Computed values

Q: What does MACE-MPA-0 (machine-learned potential) give for orthorhombic RuCu2Al3 [Fmm2]?
A: The ΔEf is -0.19 eV atom⁻¹.

Task: estimate the DFT-r2SCAN result for hexagonal K6CTe [P-6m2] (remark: doubtful: it includes the strain energy of another functional's geometry).
Answer: ΔEf 0.20 eV atom⁻¹

Task: estimate the DFT-PBEsol result for orthorhombic Ta3CN2 [Amm2].
Answer: ΔEf -1.02 eV atom⁻¹

Q: What does SevenNet-l3i5 (machine-learned potential) give for monoclinic MgCd2Zn2HgO6 [Cm]?
A: The ΔEf is -1.25 eV atom⁻¹.

Q: What does PET-MAD-S 1.6 (machine-learned potential) give for NaGaTe2 [R3m] (remark: doubtful: it includes the strain energy of another functional's geometry)?
A: The ΔEf is -0.31 eV atom⁻¹.

Q: What does PET-OMat-S (machine-learned potential) give for orthorhombic Mn2InB2 [Cmmm]?
A: The ΔEf is -0.19 eV atom⁻¹.

Q: What does MACE-MPA-0 (machine-learned potential) give for Hg2CdTe3 [P3m1]?
A: The ΔEf is -0.29 eV atom⁻¹.

Q: What does DFT-PBEsol give for hexagonal ordered W0.5Mo0.5Te2 [P-6m2] (remark: doubtful: it includes the strain energy of another functional's geometry)?
A: The ΔEf is -0.14 eV atom⁻¹.